Calculated properties

trigonal Ru$_2$Hf$_4$BN in P$\bar{3}$m1, no. 164 by MACE-MPA-0 (machine-learned potential) → volume 15 Å³ per atom
orthorhombic Pb$_5$CdS$_6$ in Cmm2, no. 35 by rev-vdW-DF2 → volume 26 Å³ per atom
orthorhombic SnGeSi$_2$O$_8$ in Cmm2, no. 35, (001) in-plane biaxial strain of -3% by r²SCAN → volume 9 Å³ per atom
cubic Sn$_2$Fe$_6$Dy$_3$ in Im$\bar{3}$m, no. 229 by GGA-PBE → volume 18 Å³ per atom